First-principles data

Crystal & Symmetry & System & Theory & Remark & Result \\
\hline
La$_{2}$FeAlO$_{6}$ & #12 & +1% biaxial strain in the (001) plane & r²SCAN & - & a-axis lattice constant 9.544 angstrom; cell parameter along the b axis 5.502 angstrom; cell length c 5.490 angstrom; crystallographic density D$_{x}$ 6.492 g/cm^3; mean nearest-neighbour distance 2.020 angstrom; shortest center-to-vertex distance in the La coordination polyhedron 2.402 angstrom \\
WO$_{2}$ (tungsten dioxide) & #61 & - & r²SCAN & - & density of electronic states g(E) within roughly 0.4 eV on either side of the Fermi level 0.313 states/eV per atom \\
InGaNSb & #156 & on the lattice of InAlNSb & HSE06 & - & density of electronic states g(E) within roughly 0.2 eV on either side of the Fermi level 0.208 states/eV per atom \\
Co2Pd3Fe4 & C2/m & - & PET-OMat-S (machine-learned potential) & - & volume 13 Å³/atom \\
TiBr2Cl & Amm2 & +0.5% biaxial strain in the (100) plane & PBEsol+DMFT & - & largest paramagnetic-state d-shell local moment at long times 0.525 μB; maximum short-time (τ = 0) d-shell moment 1.433 μB; quasiparticle mass enhancement factor m*/m$_{b}$ 1.633 \\
ZnCu$_{7}$ & #225 & - & MACE-MPA-0 (machine-learned potential) & - & lowest optical-branch frequency at the BZ center (negative for an imaginary mode) 102.2 1/cm \\
Cr$_{2}$Fe$_{3}$Ni$_{4}$ & #12 & - & PBEsol & doubtful & volume 11 Å³/atom \\
BaSe6 & C2/c & - & HSE06 & - & theoretical minimum direct energy gap 0.605 eV \\
Cs2CdPb & Cmcm & - & PBEsol & - & heat of formation -0.2 eV atom⁻¹ \\
RbZnCoH$_{6}$ & #149 & - & SevenNet-0+D3(BJ) (machine-learned potential) & doubtful: it relaxed to a cell whose proportions differ from the given one's by over 8% & Voigt–Reuss–Hill shear modulus 18.84 GPa; Young's modulus E in the Hill approximation 49.78 GPa; C11 91.47 GPa; C12 50.13 GPa; C13 20.66 GPa; C33 66.44 GPa \\
AuBi & #123 & - & PBEsol & - & density of electronic states g(E) within roughly 0.2 eV on either side of the Fermi level 0.417 states/eV per atom; Fermi velocity averaged over the Fermi surface 11.16 10⁵ m/s \\
Fe6CN2 & P-31m & at 20 GPa & PBEsol & - & density of electronic states g(E) within roughly 0.2 eV on either side of the Fermi level 1.104 states/eV per atom; spin polarization ratio near the Fermi energy -33.02 %; maximum local spin moment 1.037 μB; magnetocrystalline anisotropy K per atom (K > 0 for an easy axis) -0.016 meV per atom; uniaxial magnetocrystalline anisotropy constant K$_{u}$ (positive for easy axis) -0.314 MJ/m³; orbital magnetic moment μ$_{L}$ of the most magnetic species 0.011 μB \\